DFT results

With GGA-PBEsol, we obtain for a neutral nitrogen vacancy (site 2 of 8) in SiGe5N8 (Pm) (28-atom cell) a net spin magnetization integrated over the cell of 1 μ_B and a max. atomic spin moment ms of 0.123 μ_B.
Calculations on a silver atom occupying a magnesium lattice site in MgZn3O4 (P3m1) (1 in 4) with PW91 yield a net spin magnetization integrated over the cell of 1 μ_B and a max. atomic spin moment ms of 0.318 μ_B.
With GGA-PBEsol, we obtain for Al substituting for Si (site 2 of 3) in a sheet of Si3H (1 in 24) (remark: doubtful: the moment doesn't fit the electron count, so bands are partly filled on this k-mesh) a net spin magnetization integrated over the cell of 0.556 μ_B and a max. atomic spin moment ms of 0.043 μ_B.
Calculations on a lead atom occupying a gallium lattice site (site 1 of 5) in Ga5InN6 (P3m1) (1 in 15) with PBE+D3 (remark: doubtful: the moment doesn't fit the electron count, so bands are partly filled on this k-mesh) yield a net spin magnetization integrated over the cell of 0.875 μ_B and a max. atomic spin moment ms of 0.217 μ_B.
Calculations on neutral hydrogen at an interstitial site in BaPdF4 (I4/mcm) (24-atom cell) with GGA-PBE yield a net spin magnetization integrated over the cell of 1 μ_B and a max. atomic spin moment ms of 0.690 μ_B.
Calculations on neutral fluorine at an interstitial site in KInS2 (R-3m) (28-atom cell) with r²SCAN yield a net spin magnetization integrated over the cell of 1 μ_B and a max. atomic spin moment ms of 0.070 μ_B.
With GGA-PBEsol, we obtain for neutral fluorine at an interstitial site in CsRbNi2Cl6 (P-6m2) (30-atom cell) a net spin magnetization integrated over the cell of 11 μ_B and a max. atomic spin moment ms of 1.411 μ_B.
With PBE+D3(BJ), we obtain for a phosphorus atom occupying a sulfur lattice site (next to 3 Cd and 1 Hg) in Cd2HgS2Te (P3m1) (1 in 8) (remark: doubtful: the moment doesn't fit the electron count, so bands are partly filled on this k-mesh) a net spin magnetization integrated over the cell of 0.554 μ_B and a max. atomic spin moment ms of 0.136 μ_B.
With r²SCAN, we obtain for a nitrogen atom occupying an oxygen lattice site (next to 2 Al and 1 Sc) in GaScAl2O6 (Imm2) (1 in 24) a net spin magnetization integrated over the cell of 1 μ_B and a max. atomic spin moment ms of 0.565 μ_B.
With revTPSS, we obtain for a bismuth atom occupying a zinc lattice site (next to 3 S and 1 Se) in Zn2SSe (R3m) (1 in 14) a net spin magnetization integrated over the cell of 1.008 μ_B and a max. atomic spin moment ms of 0.356 μ_B.
Calculations on a neutral phosphorus vacancy in Al3PAs2 (P3m1) (24-atom cell) with revPBE+D3(BJ) (remark: doubtful: the moment doesn't fit the electron count, so bands are partly filled on this k-mesh) yield a net spin magnetization integrated over the cell of 0.778 μ_B and a max. atomic spin moment ms of 0.050 μ_B.
Calculations on a nitrogen atom occupying an oxygen lattice site (site 3 of 6) in Hf3ZrO8 (Pmm2) (3.12% N) with GGA-PBEsol yield a net spin magnetization integrated over the cell of 1 μ_B and a max. atomic spin moment ms of 0.438 μ_B.